Calculated properties

An N atom (bonded to N and O, and to 2 Mo of the surface) of intact adsorbed N2O on adsorbate-free Mo (110) facet (coverage 0.89 per nm²) was studied in PBEsol ΔSCF on r2SCAN+rVV10 geometries (remark: not checked against measurements; at best metastable, as a reacted form is lower), where its core-level N 1s binding-energy shift (relative to N bonded to N and O in gaseous N2O, after adding the adsorbate-free surface's work function) equals -7.58 eV.
Within transition-state theory on rev-vdW-DF2//r2SCAN+rVV10, the reaction N-H* + Hf(NO3)4 → N-Hf(NO3)3* + HNO3 at a full inhibitor layer of acetylacetone (enol) (bound by Hacac + NH2* → C5H7O2* + NH3; 3.4 per nm²) on amorphous Si3N4 with 4.3 NH2 and 4.3 NH per nm² (1.16 nm² cell, gas at 10 Pa) (remark: not checked against measurements; from a constrained structure, not a true saddle; its edge-sharing tetrahedra may be unusually reactive; one patch of a glass that a learned potential made; the slab has a lower form; with estimated vibrations) is found to have a log10 of the rate constant of the reaction from the adsorbed state in s⁻¹ (250 °C) of -38.7.
Within PBE0-D3(BJ), the gas-phase reaction InCl3(AsH3) → InCl3 + AsH3 (remark: this method missed its lab check) is found to have a bond dissociation enthalpy at 298 K of 58.6 kJ/mol and a reaction entropy at 298 K and 1 bar of 131 J/(mol K).
Within LAK on r2SCAN geometries, an In atom (neighbours O at 2.10, 2.12, 2.14 and 2.14 Å; nearest metal In at 3.13 Å; 2.18 Å from the defect) with the most spin in its sphere at an O vacancy (charge +1; the missing O was bonded to 2 In, 1 Ga and 1 Zn; nearest metals Ga at 1.9 Å, Zn at 2.0 Å, In at 2.2 Å, In at 2.3 Å and Ga at 3.7 Å) in amorphous InGaZnO4 (cooled at 270 K/ps) (remark: a learned potential made the glass; it may ionize in a larger cell; this form is never the stable one in HSE06) is found to have a net s spin on the atom (in its PAW sphere) of 0.048 electrons, a net p spin on the atom (in its PAW sphere) of 0.020 electrons and a net d spin on the atom (in its PAW sphere) of 0.004 electrons.
the aqueous cleavage of the Ga-N bond of Ga(OH)2(H2O)-NHGa(OH)2(H2O) (a cluster model of GaN) by two HF (3 further explicit waters, etchant at 1 mol/L, its parts already together, a path on which the metal first binds the new group) was studied in LC-ωPBE-D3(BJ)/SMD//B3LYP-D4 (remark: this method missed its lab check; rough, as its top isn't a saddle; the metal has fewer neighbors than in many solids, so may react far more easily than its film; the metal may hold too few waters; ωB97M-V's barriers on metals are below measured ones; forms with a further bridge, which can be much lower, were left out), where its Gibbs energy barrier at 25 °C (largest rise from the reactants or any minimum reached first) equals 64.7 kJ/mol and its log10 of the Eyring rate per bond in s⁻¹ (25 °C, 1 mol/L of preassociated etchant) equals 1.5.
Within ωB97X-D3(BJ), gaseous ZrCl3(StBu)⁺ (doublet, cation of: (tert-butanethiolato)trichlorozirconium) is found to have a shortest Zr-Cl distance (center to ligand) of 2.271 Å, a longest Zr-Cl distance (center to ligand) of 2.288 Å, a Zr-S distance of 2.605 Å, a smallest Cl-Zr-Cl angle of 111 degrees, a largest Cl-Zr-Cl angle of 116 degrees and a smallest Cl-Zr-S angle of 98 degrees.
Within PBEsol ΔSCF on r2SCAN+rVV10 geometries, an O atom (in a molecule with no bond to the surface; bonded to C; accepting 2 H bonds from O) of intact adsorbed acetone on α-cristobalite SiO2(101) with 4.9 single silanols per nm² (coverage 0.61 per nm²) (remark: its lab check passed, but had no case like this) is found to have a core-level O 1s binding energy (from the vacuum level of the adsorbate-free surface, calibrated to one measured line) of 538.46 eV and a core-level O 1s binding-energy shift (relative to the substrate's own line) of 0.52 eV.
Within ωB97M-V//ωB97X-D3(BJ), the gas-phase dissociative ionization e⁻ + SiMe2(tBu) → SiMe(tBu)⁺ + CH3 + 2 e⁻ (remark: not checked against measurements) is found to have a thermochemical threshold energy at 0 K of 10.04 eV.
Within ωB97M(2)//PBE0-D3(BJ), the gas-phase reaction MoF6 + H2O → MoF5(OH) + HF (remark: not checked against measurements) is found to have a reaction enthalpy at 298 K of 13.8 kJ/mol.
an AB-type thermal ALD process (A = TiCl₄, B = Al(CH₃CH(CH₂)CH₃)3) for Al₃Ti on Al-terminated Al₃Ti(110) (doses: 10 Pa for 2 s then 100 Pa for 10 s, with 5 s purges) was studied in a mean-field microkinetic model on rev-vdW-DF2 (worse than guessing on published processes) (remark: this model missed its lab check; whether it grows is reversed if a metal atom can join or leave the film with one halogen; the cycles deposit an excess of the co-reactant's metal, off the film's composition; the amount may depend on the film's assumed reach; the co-reactant alone keeps depositing its own metal; the outcome rests on a by-product's vapour pressure, which is very unsure), where its net Al growth per cycle (200 °C) equals 940 atoms/nm² and its net Ti growth per cycle (200 °C) equals 5.8 atoms/nm².
a single interstitial Mo atom in a-GeSe₂ (charge +2, Fermi level at mid-gap, mean over cells' lowest sites) was studied in DFT (r2SCAN) (remark: not checked against measurements; a learned potential made the glass; the guest binds to a flaw of the glass in some cells; the glass settled further in some cells), where its solution energy (against bulk Mo) equals 0.93 eV and its solution energy (against a free Mo atom) equals -4.68 eV.
the gas-phase formation of SiH₃I and BH₂I from SiH₂I₂ and BH₃ via ligand exchange was studied in r2SCAN-D4//ωB97X-D3(BJ) (remark: not checked against measurements), where its reaction enthalpy at 298 K equals -1.3 kJ/mol.
the fifth transition state in the aqueous cleavage of the Si-N bond of Si(NH2)2F-NHSiH3 (a cluster model of silicon nitride) by HF with H3O⁺ (3 further explicit waters, etchant at 1 mol/L, its parts already together, associative path; at this point: Si-N breaks) was studied in ωB97M-V/SMD//B3LYP-D4, where its Si-N Wiberg bond order (bond to the leaving group) equals 0.04, its intrinsic atomic orbital charge on the central Si equals 1.95 e and its intrinsic atomic orbital charge on the leaving N equals -1.03 e.
t-ZrO₂ (P42/nmc) (clamped to the polar phase's (001) plane at -1% biaxial strain, in its own lowest orientation) was studied in RPA@r2SCAN on r2SCAN+rVV10 geometries (remark: the same calculation in r2SCAN+rVV10 missed its lab check), where its energy relative to the polar Pca21 film equals 25.8 meV per formula unit.
Within hybrid DFT (HSE06), the (Ti_Hf + F_O) complex in o-hafnia (Pca2₁) (in its lowest form at each charge) (remark: not checked against measurements) is found to have a change in formation energy at a hydrostatic volume change of -1.5% (charge +1, Fermi level at the valence band top) of -84 meV, a change in formation energy at a hydrostatic volume change of +1.5% (charge +1, Fermi level at the valence band top) of 61 meV, a change in formation energy at -2% biaxial strain in the (001) plane (charge +1, Fermi level at the valence band top) of -160 meV, a change in formation energy at +2% biaxial strain in the (001) plane (charge +1, Fermi level at the valence band top) of 32 meV, a change in formation energy at -1% strain under uniaxial stress along [100] (charge +1, Fermi level at the valence band top) of 13 meV and a change in formation energy at +1% strain under uniaxial stress along [100] (charge +1, Fermi level at the valence band top) of -25 meV.
One H2 molecule in amorphous silicon nitride with 20 at.% incorporated H (SiN:H, simulated as Si₄₄N₆₂H₂₆) (at one cell's lowest site, centred 2.26 Å from the nearest atom of the undisturbed glass, closest contact H to H 2.25 Å) was studied in r2SCAN on r2SCAN+rVV10 geometries (remark: not checked against measurements; the glass is a bond-switching model), where its solution energy (from the free gas, negative if bound) equals -0.07 eV.
The reaction SiH3* → SiH2* + H* (decomposition of an adsorbed fragment; the group's H moves to a surface Ge atom that is bonded to its site, and its Si atom bonds to a surface Ge atom that is bonded to its site) at neighbouring atoms of two dimers in one row (Ge-SiH3 and Ge-H) on otherwise clean Ge(001)-2×1 (2.56 nm² cell) was studied in rev-vdW-DF2//r2SCAN+rVV10 (remark: not checked against measurements; a state with two lone dangling bonds may have a lower, spin-polarized form), where its reaction energy equals 0.38 eV.
Cl atom transfer from adsorbed SiCl₃CH₃ to the Si-terminated TaSi₂(101̄2) surface, leaving SiCl₂CH₃* was studied in optB88-vdW//rev-vdW-DF2 (remark: not checked against measurements), where its reaction energy (each species adsorbed separately) equals -0.70 eV.
the decomposition step of surface-bound cyclic CCH(O)CH₂CHCHCH to cyclic CCH(O)CHCHCHCH plus adsorbed H on Ru(101̄1) was studied in harmonic transition-state theory on rev-vdW-DF2 (remark: this method missed its lab check on barriers), where its log10 of the forward rate constant in s⁻¹ (200 °C) equals 9.8, its log10 of the forward rate constant in s⁻¹ (300 °C) equals 10.4, its log10 of the forward rate constant in s⁻¹ (400 °C) equals 10.8 and its log10 of the backward rate constant in s⁻¹ (300 °C, per site at unit coverages) equals 5.1.
CO₂ adsorbed on the Al/Rh termination of RhAl(110) was studied in rev-vdW-DF2, where its zero-point energy change on adsorption equals -0.01 eV, its net Bader charge on the adsorbate equals -1.31 e, its work function change on adsorption (one adsorbate per 1.01 nm²) equals 0.40 eV and its highest harmonic wavenumber of the adsorbate equals 1305 cm-1.
Within LAK + Boltzmann transport with a constant mean free path, nickelphosphide (trinickel phosphide) (r2SCAN structure) (remark: the same calculation in r2SCAN missed its lab check; so anisotropic that a polycrystal's value can lie far from the mean) is found to have an apparent carrier density from the size of the mean Hall coefficient at 295 K of 5.75 ×10²² cm⁻³ and a Hall mobility at 295 K per nm of mean free path of 0.663 cm²/(V s).
The reaction O-H* + MoO2Cl2 → O-MoO2Cl* + HCl at a full inhibitor layer of ethanol (bound by EtOH + OH* → C2H5O* + H2O; 4.7 per nm²), less one molecule per cell, on amorphous Ta₂O₅ film surface with an areal OH density of 4.7/nm² (1.27 nm² cell) was studied in ωB97M-V//r2SCAN+rVV10 (remark: not checked against measurements; from a constrained structure, not a true saddle; one patch of a glass that a learned potential made; the products lie above the transition state; the slab has a lower form), where its transition-state energy (relative to the separated reactants) equals -0.59 eV and its shift of the transition-state energy by the inhibitor (inhibited less uninhibited surface, each at its best site) equals 0.52 eV.
a free-standing fluorite (Fm-3m) CeO₂(110) slab with 3 cation layers (bare) was studied in r2SCAN+rVV10 (remark: not checked against measurements), where its mean bond length in cation layer 1 (counted from the surface, mean of both faces) equals 2.283 Å and its mean bond length in cation layer 2 (counted from the surface, mean of both faces) equals 2.361 Å.
Within DFT (r2SCAN), an O atom (neighbours Ga at 1.95 Å (which has 5 O), In at 2.12 Å (6 O), In at 2.18 Å (6 O), In at 2.18 Å (6 O)) in amorphous indium gallium zinc oxide with an atomic ratio of In:Ga:Zn = 3:1:1 (defect-free, quenched sample 3) (remark: not checked against measurements; a learned potential made the glass) is found to have an initial-state O 1s binding-energy shift (relative to its element's mean in the defect-free film) of -0.15 eV.